Simulation summary

With HSE06 on r²SCAN+rVV10 geometries, we obtain for vacancy-compensated Pr-doped ZrO<sub>2</sub> (monoclinic, P21/c) with 12.5% Pr on cation sites and 3.12% vacancies on O sites (fully relaxed, single Zr<sub>28</sub>Pr<sub>4</sub>O<sub>62</sub> SQS) (remark: not checked against measurements; 4f levels left out) a calculated VBM–CBM gap (counting any defect levels) of 5.11 eV.

Calculations on Mo grown on Mo(321) by thermal ALD from bis(ethylbenzene)molybdenum followed by O<sub>2</sub> and then H<sub>2</sub> (doses: 10 Pa for 2 s then 100 Pa for 10 s then 100 Pa for 10 s, with 5 s purges, PhEt: ethylbenzene) with a mean-field microkinetic model on optB88-vdW//rev-vdW-DF2 (worse than guessing on published processes) (remark: this model missed its lab check; every site acts as a step edge in the model; the precursor already loosens a ligand as it lands; the model has no sink for the precursor's carbon, so any that stays limits growth; saturation is unsure, as dense layers rebuild the surface; no growth of Mo, with solid MoO2 favoured; that may be false, as this functional puts deposition too far uphill; the lack of growth may be false, as a ligand can't leave in the model) yield a net Mo growth per cycle at 100 °C of 0.00 atoms/nm², a net Mo growth per cycle at 200 °C of 0.00 atoms/nm² and a net Mo growth per cycle at 300 °C of 0.00 atoms/nm².

Calculations on a Si–C defect pair (Si<sub>Ga</sub>–C<sub>O</sub>) in beta-Ga<sub>2</sub>O<sub>3</sub> (charge 0, spin 1/2, on the Ga site with 4 O at a mean 1.84 Å and the O site with 3 Ga at a mean 1.87 Å, about C1 symmetry, nucleus: O with 3 Ga at 1.85 to 1.94 Å, 2.97 Å from the atom with the most spin) with r²SCAN on HSE06 geometries yield a ¹⁷O C<sub>Q</sub> of 6.53 MHz and a net spin within the atom's Voronoi cell of 0.031 electrons.

With PBEsol ΔSCF on r²SCAN+rVV10 geometries, we obtain for a B atom (in BH3; bonded to 3 H, and to C and Si of the surface) of reacted BH3 (turned into CH6B (with CH3 from the slab, on Si)) on (101)-oriented α-cristobalite SiO<sub>2</sub> with surface concentrations of 2.4 × 10¹⁴ OSi(CH3)3/cm² and 2.4 × 10¹⁴ OH/cm² (at a coverage of 0.61/nm²) (remark: not checked against measurements; one of several forms of this termination; other products may be lower) a XPS chemical shift of B 1s vs. B bonded to 3 H in BH<sub>3</sub>(g) of -3.94 eV.

Calculations on CH<sub>2</sub>OH adsorbate on D0₂₃-type ZrAl<sub>3</sub>(110), Al termination with rev-vdW-DF2 (remark: this method missed its lab check) yield a ΔE<sub>f</sub> (vs. CH<sub>4</sub>(g), H<sub>2</sub>O(g), H<sub>2</sub>(g)) of 0.57 eV.

Calculations on a Si–Mg defect pair (Si<sub>N</sub>–Mg<sub>Si</sub>) in beta-N<sub>4</sub>Si<sub>3</sub> (N site with Si coordination number 3 and average bond distance 1.73 Å, supercell moment 0 μB for charge +1, 1 μB for charge 0) with HISS (remark: such values missed their lab check) yield an emission FWHM at 0 K for electron capture in charge state +1 of 0.57 eV and a photoluminescence linewidth at 0 K for recombination of a valence-band hole with the defect in charge state 0 of 0.56 eV.

Calculations on a C atom (bonded to 2 H and C, and to O of the surface) of intact adsorbed C2H4 on pristine monoclinic HfO<sub>2</sub>(001) (at a coverage of 0.95/nm²) with HSE06 ΔSCF on r²SCAN+rVV10 geometries (remark: its lab check passed, but had no case like this; the surface is metastable, as it has a lower form; a bond of the surface opens) yield a binding energy E<sub>b</sub> of the carbon 1s level with respect to the vacuum level of the surface without adsorbates (calibrated to one measured line) of 291.51 eV.

With HSE06 (partly with r²SCAN force constants) + T-matrix and Boltzmann transport, we obtain for W on Ge's site in rutile GeO2 [P42/mnm] (charge +1, 1 unpaired electron, no free-carrier scattering, 1e20 defects/cm³) (remark: the same calculation in r2SCAN missed its lab check on dopants that give free carriers; the defect's scattering is probably a little low; leaves out scattering by the defect's spin or reorientation) an average rate of phonon scattering by defects at 1.5 THz from bond-stiffness changes alone of 0.13 ns⁻¹, an average rate of phonon scattering by defects at 2 THz from bond-stiffness changes alone of 0.35 ns⁻¹, an average rate of phonon scattering by defects at 3 THz from bond-stiffness changes alone of 1.7 ns⁻¹, an average rate of phonon scattering by defects at 4 THz from bond-stiffness changes alone of 12 ns⁻¹, an average rate of phonon scattering by defects at 6 THz from bond-stiffness changes alone of 29 ns⁻¹ and an average rate of phonon scattering by defects at 8 THz from bond-stiffness changes alone of 23 ns⁻¹.

Calculations on an S atom (in Cl2S, which has no bond to the surface; bonded to 2 Cl) of reacted SOCl2 (split into Cl2S (with no bond to the surface) and O (on Si)) on Si(100)-(2×1), with one Cl on each dimer atom (coverage 0.85 per nm²) with r²SCAN+rVV10 (remark: other products may be lower) yield a d_S-Cl of 2.02 Å and a vertical offset Δz from the highest non-H atom of the pre-adsorption surface of 1.9 Å.

With r²SCAN ΔSCF on HSE06 geometries, we obtain for an added F atom (bonded to 1 Al at 1.76 Å and 1 In at 2.28 Å with an angle of 134°; 0.4 Å into the amorphous Al2O3 from the interface) at an O vacancy with added H and F (charge +2; 0.1 Å into the amorphous Al2O3 from the interface) in a stack of amorphous Al<sub>2</sub>O<sub>3</sub>/amorphous InGaZnO<sub>4</sub> heterostructure (remark: atoms' shifts narrowly missed their lab check; one small model of the interface; includes a wider rearrangement of the stack) a core-level F 1s binding energy (on a scale that puts the mean O 1s line of the amorphous Al2O3 at 531 eV, calibrated to one measured line of each element) of 686.79 eV.

With r²SCAN-D4//ωB97X-D3(BJ), we obtain for the gas-phase conversion of TiCl<sub>3</sub>F to TiCl<sub>2</sub>F<sub>2</sub> via protonolysis by HF with release of HCl (remark: the same calculation in ωB97M-V missed its lab check on activation energies) a 298 K activation enthalpy for the singlet channel measured from the separated-reactant asymptote of 10.4 kJ/mol.

Calculations on a Mn atom occupying a Si lattice site in sinoite (N<sub>2</sub>OSi<sub>2</sub>) (M<sub>tot</sub> = 2 μ_B at q = +1, M<sub>tot</sub> = 3 μ_B at q = 0) with DFT (r2SCAN) (remark: such energies were too low in their lab check) yield a vertical PL energy, conduction band electron captured by the defect at q = +1 of 3.83 eV, an optical ionization energy (vertical) for electron detrapping from charge 0 of 5.59 eV and a Franck-Condon photoionization energy for hole release from charge +1 of 1.80 eV.

Calculations on a freestanding 1.03-nm-thick (0001)-oriented thin film of Al<sub>3</sub>Pd<sub>2</sub> [P-3m1, trigonal] (10 atomic planes, Al termination top and bottom, bulk-truncated d<sub>12</sub>(Al–Pd) = 1.02 Å, 300 K, I ∥ [1-100]) with RPBE on rescaled r²SCAN geometries (remark: not checked against measurements) yield a width-normalized ballistic conductance of 7.07 G₀/nm, a ballistic conductance per unit area of 0.524 ×10¹⁵ S/m², a ballistic conductance per unit area relative to bulk of 0.936 and a σ/σ<sub>bulk</sub> (same constant τ) of 0.990.

Calculations on Hf-site In near the a-HfO<sub>2</sub>/a-InGaZn<sub>4</sub>O<sub>7</sub> interface (a-HfO<sub>2</sub> side, 2.6 Å from interface 1, site with 7 O nearest neighbors) with HISS (remark: one site in one model; a metastable level in HSE06; involves a charge at which the stack's own anions bond to each other; the same calculation in HSE06 missed its lab check) yield an E<sub>t</sub> − E<sub>v</sub> (+1/0), a-InGaZn<sub>4</sub>O<sub>7</sub> of 2.14 eV.

With DFT-PBEsol, we obtain for randomly placed In atoms on Si sites in CoSi2 [Fm-3m] (2.9 per 100 lattice sites, or 4% of the Si sites) a density of 5.31 g/cc and a volume change relative to the perfect crystal with the same number of lattice sites (uncertainty at least 0.5 percentage points) of 2.3 %.

Calculations on a Ge atom (in GeH3; bonded to 3 H, and to 3 Cu of the surface) of the adsorbed product of the step GeH4 → GeH3* + H* on bare Cu(111) (coverage 1.14 per nm²) with PBEsol ΔSCF on r²SCAN+rVV10 geometries (remark: not checked against measurements; a 3p hole stands in for the 3d one; the product may have lower forms) yield a shift in Ge 3d5/2 core ionisation energy (binding energy plus adsorbate-free surface work function) relative to germanium attached to 4 H in GeH<sub>4</sub> gas of -2.57 eV.

Calculations on a Si vacancy in zircon (O<sub>4</sub>SiZr) (spin-polarized, total moment 1 μB at charge state -1 and 0 μB at charge state -2, not the lowest-energy structure but a metastable one at charge state -1) with DD-r²SCAN (remark: one charge is never the lowest (negative U); such values missed their lab check) yield a vertical PL energy, conduction band electron captured by the defect at q = -1 of 2.20 eV, an optical ionization energy (vertical) for electron detrapping from charge -2 of 5.91 eV, a vertical emission energy for radiative hole capture at charge state -2 of 1.77 eV and a Franck-Condon photoionization energy for hole release from charge -1 of 5.48 eV.

With ωB97M-V//ωB97X-D3(BJ), we obtain for the gas-phase dissociative ionization e⁻ + Pt(OH)(Me-amd) → Pt(Me-amd)⁺ + OH + 2 e⁻ (Me-amd: N,N'-dimethylacetamidinato) (remark: not checked against measurements) a 0 K thermochemical threshold energy of 10.34 eV.

With r²SCAN+rVV10, we obtain for a C atom (bonded to H, O and 2 C) of intact adsorbed AlMe2(OiPr) on OH-terminated m-ZrO<sub>2</sub>(-111) (4.5 bridging OH nm⁻²) (at a coverage of 0.75/nm²) (remark: a bond of the surface opens) a d_C-H of 1.10 Å, a d_C-O of 1.45 Å, a C–C bond length of 1.52 Å and a vertical offset Δz from the highest non-H atom of the pre-adsorption surface of 1.8 Å.

With r²SCAN+rVV10, we obtain for a Ga dangling bond back-bonded to three N atoms near the Al<sub>2</sub>O<sub>3</sub>/Al<sub>0.25</sub>Ga<sub>0.75</sub>N(0001) interface (0.9 Å into the Al0.25Ga0.75N from interface 1, the Ga face, (0001), of Al0.25Ga0.75N against Al2O3, total charge 0, reaction: Ga-H + NH3 → Ga-NH2 + H2) (remark: one path at one site in one model; an end point may not be fully relaxed; not checked against measurements) an E<sub>rel</sub> of the initial state (ref. charge-neutral passivated site alone and free NH<sub>3</sub>) of 0.81 eV, an energy at the top of the reaction barrier, taking the isolated uncharged passivated site plus NH<sub>3</sub> in vacuum as zero of 1.56 eV and a FS energy vs. lone neutral passivated center and NH<sub>3</sub>(g) of 0.83 eV.

Calculations on the reaction Al(dmae)3* → Al vacancy + Al(dmae)3(g) (dmae = 2-dimethylaminoethoxide) at a top Al atom (originally bonded to 5 F) on α-AlF3(01-12) at its fivefold site (1.92 nm² cell) with ωB97M-V//r²SCAN+rVV10 (remark: not checked against measurements; a state may be metastable; crowded by its periodic images) yield an energy to desorb the etch product of 6.70 eV.

Calculations on perovskite-phase CaTiO<sub>3</sub> with La occupying 4 of the Ca sites and Sc occupying 4 of the Ti sites in 8 formula units (one stress-free quasi-random supercell, space group: P1, pseudocubic axes: a ≤ b ≤ c, single domain, temperature: 0 K, strain: fixed) with r²SCAN+rVV10 with PBEsol's Born charges and ε∞ (remark: this method missed its lab check; the perovskite cell's tilts and polarity may come from its cation order; seems to include a switch that may be irreversible; the cell is polar, so this may be a frozen ferroelectric's response; r2SCAN+rVV10 overestimates undoped CaTiO3's permittivity) yield a dielectric constant along c between fields of ±1 MV/cm of 84.4, a field-induced polarization at 1 MV/cm along c (stiffer field polarity) of 5.39 μC/cm², a capacitive energy density on charging to 1 MV/cm along +c or −c, whichever is dielectrically stiffer of 2.26 J/cm³, a P(1 MV/cm) − P(0) along c in the softer sense of 9.37 μC/cm² and a W<sub>st</sub> at 1 MV/cm (field along the softer of ±c) of 2.35 J/cm³.

With PBEsol on rescaled r²SCAN geometries, we obtain for a freestanding 1.95-nm-thick (100)-oriented thin film of SiTi [Pnma, orthorhombic] (24 atomic planes, Ti termination top and bottom, bulk-truncated d<sub>12</sub>(Ti–Si) = 0.86 Å, 300 K, I ∥ [010]) (remark: not checked against measurements; very sensitive to the Fermi level) a ballistic Landauer conductance per unit width at μ − E<sub>F</sub> = -0.2 eV of 7.46 G₀/nm, a ballistic Landauer conductance per unit width at μ − E<sub>F</sub> = -0.1 eV of 5.98 G₀/nm, a ballistic Landauer conductance per unit width at μ − E<sub>F</sub> = +0.1 eV of 6.04 G₀/nm and a ballistic Landauer conductance per unit width at μ − E<sub>F</sub> = +0.2 eV of 5.27 G₀/nm.

Calculations on P42/nmc tetragonal ZrO<sub>2</sub>, Eu on 12.5% of cation sites, compensating O vacancies on 3.12% of O sites (fully relaxed, single Zr<sub>28</sub>Eu<sub>4</sub>O<sub>62</sub> SQS) with r²SCAN+rVV10 yield a cell volume per cation of 34.22 Å3.

With HSE06 ΔSCF on r²SCAN+rVV10 geometries, we obtain for a Cl atom (bonded to Cl, and to Al of the surface) of intact adsorbed Cl2 on pristine AlN(10-10) (at a coverage of 1.08/nm²) (remark: not checked against measurements; at best metastable, as a reacted form is lower; less sure, as electrons probably drifted into a level that the hole pulls down) a BE(Cl 2p3/2) − BE(Cl 2p3/2, Cl bonded to Cl in Cl<sub>2</sub> gas) of -2.78 eV.

Calculations on the band of the antisymmetric Zn-O stretch of O bonded to Hf and two Zn (one mode per cell) at the reacting site after the step O-H* + O-HfCl3* → (O)2HfCl2* + HCl (earlier: HfCl4 binds at O-H and loses Cl as HCl) on amorphous InGaZnO4 with 6.9 OH per nm² (1.2 nm² cell) with r²SCAN+rVV10 (remark: not checked against measurements; one small patch, and a learned potential made the glass; the product may have lower forms; less sure, as it couples to atoms that were held) yield an IR intensity per cell with the field normal to the surface of 1.7 km/mol.

With DFT (r2SCAN), we obtain for He trapped at a vacancy of Zr in ZrSi2 [Cmcm] (He next to 10 Si) a nearest He–Si separation of 2.59 Å and a distance from He to the nearest ideal Zr lattice site (vacant) of 0.07 Å.

With ωB97M-V/SMD//B3LYP-D4, we obtain for the first intermediate in the aqueous cleavage of the Si-N bond of Si(NHSiH3)2(NH2)-NHSiH3 (a cluster model of silicon nitride) by HF2⁻ with NH4⁺ (3 further explicit waters, etchant at 1 mol/L, its parts already together, associative path; at this point: adduct) a Wiberg bond index of the Si–N bond to the leaving group of 0.75, a central Si atomic charge (IAO) of 1.74 e, a leaving-nitrogen IAO charge of -1.18 e and a WBI of the newly formed Si–F bond of 0.43.

With RPBE//rev-vdW-DF2, we obtain for CH<sub>3</sub>I_ads on platinum (111) (remark: the same calculation in rev-vdW-DF2 missed its lab check on binding energies) an adsorption Gibbs free energy ΔG<sub>ads</sub>(T, p) at T = 200 °C and p = 10 Pa, harmonic approximation of 0.89 eV, an adsorption Gibbs free energy ΔG<sub>ads</sub>(T, p) at T = 300 °C and p = 10 Pa, harmonic approximation of 1.11 eV and an adsorption Gibbs free energy ΔG<sub>ads</sub>(T, p) at T = 400 °C and p = 10 Pa, harmonic approximation of 1.33 eV.

With r²SCAN+rVV10, we obtain for a RuAl(110)/FE-Hf<sub>0.5</sub>Zr<sub>0.5</sub>O<sub>2</sub>(001) (Pca2_1)/RuAl(110) junction at zero bias (short circuit) (8 cation planes thick, ordered alloy, CsCl-type RuAl strained to fit the film, abrupt single-domain model, polarization counted from cubic fluorite, with 1/2 N added for each outermost cation at its top interface) (remark: not checked against measurements) a shift in the average of the top and bottom electron barriers on switching the polarization from down to up of -0.22 eV, an excess energy of the P↑ state over the P↓ state of -0.25 J/m2 and a top-contact voltage for zero energy difference between opposite polarizations, to linear order of 0.24 V.

With ωB97M-V/C-PCM//B3LYP-D4, we obtain for the reaction of Sc(OH)<sub>2</sub>(H<sub>2</sub>O)–OSc(OH)<sub>2</sub>(H<sub>2</sub>O) (model compound for Sc<sub>2</sub>O<sub>3</sub>) with HF and the H<sub>3</sub>O⁺ ion that cleaves the Sc–O linkage in water (3 extra explicit H2O, [preassociated etchant] = 1 M, via initial coordination of the entering group to the metal) (remark: this method missed its lab check; includes the metal's uptake of water; the metal may hold too few waters; forms with a further bridge, which can be much lower, were left out) a complexation free energy at 25 °C (reactant complex minus separated reactants) of -208.9 kJ/mol, a Gibbs free energy of the first transition state (Sc-F bond formation) relative to the separated reactants at 25 °C of -176.7 kJ/mol, a ΔG(separated reactants → intermediate) at 25 °C, with the bond still intact and a new ligand other than water on the metal of -245.3 kJ/mol, a Gibbs free energy of TS2 (Sc–O bond cleavage) relative to the separated reactants at 25 °C of -197.3 kJ/mol and a free energy of the product complex with respect to the isolated reactants at 25 °C of -233.9 kJ/mol.

With a mean-field microkinetic model on rev-vdW-DF2 (worse than guessing on published processes), we obtain for MoF<sub>6</sub>-then-SiH<sub>4</sub> thermal ALD of MoSi<sub>2</sub> on Mo/Si-terminated tetragonal MoSi<sub>2</sub> (110) (doses: 10 Pa for 2 s then 100 Pa for 10 s, with 5 s purges) (remark: this model missed its lab check; some by-products' volatility is assumed; saturation is unsure, as dense layers rebuild the surface; no growth of MoSi2; that may be false, as this functional puts deposition too far uphill; the outcome rests on a by-product's vapour pressure, which is very unsure) a net Mo growth per cycle at 100 °C of 0.11 atoms/nm² and a net Si growth per cycle at 100 °C of 0.23 atoms/nm².